crystal, space group, system, theory, Seebeck coefficient at 600 K (doping 1e+18 per cm³) [μV/K], Seebeck coefficient at 600 K (doping 1e+19 per cm³) [μV/K], Seebeck coefficient at 600 K (doping 1e+20 per cm³) [μV/K], Seebeck coefficient at 600 K (doping 1e+21 per cm³) [μV/K]
AlF5Tl2, "Cmcm, orthorhombic", electron carriers, r²SCAN with spin–orbit coupling, -586, -390, -206, -68